Simulation summary

When ScSiSe3 (R-3) (+3% biaxial strain in the (0001) plane) is calculated with r²SCANh, the calculated band-gap energy is 2.16 eV.

When SrLa<sub>3</sub>Mg<sub>4</sub> (#123) is calculated with HISS, the calculated band-gap energy is 0.00 eV.

When Hf<sub>2</sub>Mn<sub>3</sub>Fe (#166) is calculated with r²SCAN, the calculated band-gap energy is 0.00 eV.

When C<sub>3</sub>H<sub>9</sub>ClSi (#11) (+2% biaxial strain in the (100) plane) is calculated with r²SCAN+rVV10, the calculated band-gap energy is 6.27 eV.

We ran HSE on Ba<sub>2</sub>MnGa<sub>2</sub>O<sub>6</sub> (#166) (at 5 GPa) and found that its calculated band-gap energy is 0.68 eV.

We ran PBEsol+SOC on Rb2MgH4 (I4/mmm) and found that its calculated band-gap energy is 3.14 eV.

When sulphur trioxide (#114) is calculated with HSE06+D3(BJ), the calculated band-gap energy is 7.59 eV.

When Na3AuTe2 (I4132) is calculated with DD-r²SCANH, the calculated band-gap energy is 3.56 eV.

We ran HSE on Ge8H26Al2N4 (P-1) and found that its calculated band-gap energy is 4.66 eV.

We ran HSE on InAlPBi (#156) and found that its calculated band-gap energy is 0.00 eV.

When Sc<sub>3</sub>Au<sub>2</sub>Si<sub>4</sub> (#12) is calculated with r²SCAN, the calculated band-gap energy is 0.00 eV.

We ran HSE on niobium subcarbide (#164) (+1.2% shear strain between [1-100] and [11-20]) and found that its calculated band-gap energy is 0.00 eV. As measured, unstrained NbC0.5 (alloy, orthorhombic) has a band gap of 0 eV (a metal, no gap).